Computed values

Task: estimate the PBEsol result for Pt4AlTlP3I3 [P3m1, trigonal] (uniaxial strain ∥ [0001]: -4.5%, transverse dimensions constant).
Answer: density of states within about 0.4 eV of the Fermi level 0.411 states/eV per atom, energy relative to the unstrained cell 9.123 meV/atom and uniaxial stress, positive in tension -3.375 GPa

Task: estimate the PBE+D3(BJ) result for Tl8TeS3Se4 [P3m1, trigonal] (lattice parameters set to In8TeS3Se4 values).
Answer: density of states within about 0.4 eV of the Fermi level 0.116 states/eV per atom